Cu on Mg's site in Mg3CdTe4 (space group P-43m) (an ordered alloy) was studied in HSE06, where its Cu–Te nearest-neighbour bond length for charge +1 equals 2.58 angstrom, its Δr(Cu) from the lattice site, q = +1 equals 0.08 angstrom, its Cu–Te nearest-neighbour bond length for charge 0 equals 2.62 angstrom, its Δr(Cu) from the lattice site, q = 0 equals 0.00 angstrom, its Cu–Te nearest-neighbour bond length for charge -1 equals 2.63 angstrom and its Δr(Cu) from the lattice site, q = -1 equals 0.00 angstrom.